Simulation summary

Compound	Symmetry	Case	Theory	Remark	Only stable charge [e]
BiSbTe3	P2/m	Rh on Sb's site, an ordered alloy	r2SCAN+rVV10 with HSE06 band edges	this method missed its lab check	0.00
rhombohedral perovskite LaAlO3	-	Ga_Al center	DD-RSH-CAM	a further charge may be stable	0.00
rhombohedral YOF	R-3m	Li_i center	HSE06	the carriers may be the host's own; a lower state may be missing; a further charge may be stable; this method missed its lab check	1